DFT results

Within SCAN+rVV10, the point defect Na_Ni in NiAl2O4 (space group I41/amd, No. 141) (1 in 4) (remark: doubtful: the cells may be in different spin or electronic states, so their differences needn't come from the stated change) is found to have an average DOS within approximately ±0.4 eV of the Fermi level of 0.180 states/eV per atom.
Ta2WAl (space group P4/mmm) was studied in HSE06, where its average DOS within approximately ±0.4 eV of the Fermi level equals 0.409 states/eV per atom.
Within mBEEF, B2 RhAl (space group Pm-3m, No. 221) is found to have an average DOS within approximately ±0.4 eV of the Fermi level of 0.319 states/eV per atom.
Within OFR2, Pt13Ag3 (space group Amm2, No. 38) is found to have an average DOS within approximately ±0.4 eV of the Fermi level of 1.226 states/eV per atom.
A neutral Ga vacancy (site 2 of 4) in Y2AgGa9 (space group P4/mmm) (24-atom cell) was studied in r2SCAN+rVV10+SOC, where its average DOS within approximately ±0.4 eV of the Fermi level equals 0.350 states/eV per atom.
A neutral Sc vacancy in Y2ScGa2 (space group P4/mbm) (30-atom cell) was studied in HSE06, where its average DOS within approximately ±0.4 eV of the Fermi level equals 0.626 states/eV per atom.
Within PBEsol, the point defect Mg_Sn (q = 0) in Mg5Sn2 (space group C2/c, No. 15) (28-atom cell) is found to have an average DOS within approximately ±0.4 eV of the Fermi level of 0.362 states/eV per atom.
Within r2SCAN+D3(BJ), Cd substituting for Pd in TiPdAu6 (space group C2/m) (1 in 4) is found to have an average DOS within approximately ±0.4 eV of the Fermi level of 0.524 states/eV per atom.
Within r2SCAN+D3(BJ), the point defect V_N (q = 0) (site 1 of 2) in Y4ZnN3 (space group P63/mmc, No. 194) (48-atom cell) is found to have an average DOS within approximately ±0.4 eV of the Fermi level of 0.439 states/eV per atom.
NiAs-type AlAs was studied in OFR2, where its average DOS within approximately ±0.4 eV of the Fermi level equals 0.208 states/eV per atom.
The point defect Pb_Ge in SrMgIrGe2 (space group I-4m2, No. 119) (1 in 10) was studied in HISS, where its average DOS within approximately ±0.4 eV of the Fermi level equals 0.429 states/eV per atom.
Within vdW-DF3-opt1, Ba2Au3Ge (space group Pmm2, No. 25) is found to have an average DOS within approximately ±0.4 eV of the Fermi level of 0.553 states/eV per atom.
FeIrO4 (space group I41md, No. 109) was studied in mBEEF, where its average DOS within approximately ±0.4 eV of the Fermi level equals 0.365 states/eV per atom and its maximum local spin moment equals 1.218 Bohr magnetons.
Within HSE06, the point defect Bi_As in Pd7ZnAs2Te2 (space group I4/mmm, No. 139) (1 in 4) is found to have an average DOS within approximately ±0.4 eV of the Fermi level of 0.304 states/eV per atom.
ScZrRuAg (space group P4mm, No. 99) was studied in PBEsol, where its average DOS within approximately ±0.4 eV of the Fermi level equals 0.802 states/eV per atom.
Within SG4, LaCuAlSi2 (space group I-4m2, No. 119) is found to have an average DOS within approximately ±0.4 eV of the Fermi level of 0.413 states/eV per atom.